formula  symmetry  case  method  remark  total magnetic moment per atom [Bohr magnetons per atom]
BiCr2Te6  P-31m  ↑↓↑↓ spin stacking of (0001) planes  PBEsol+SOC  -  0.00
MnTlF3  Pm-3m  +2% strain applied along the [001] axis  mBJ  -  0.00
Sr2VO3  C2/m  -  HISS  -  0.00
Hf2WV2Se10  P-3m1  -  HSE06  -  0.13
NiB2O4  C2/c  parallel magnetic moments  PBE0-1/3  -  0.29
Fe2BaN4O14  C2/c  -  HLE17  doubtful  0.00
VO2  Cmcm  (001) in-plane biaxial strain of +2.25%  PBEsol  -  0.33
Pd5Co3  P4/mmm  (001) in-plane biaxial strain of +3%  PBEsol  -  0.94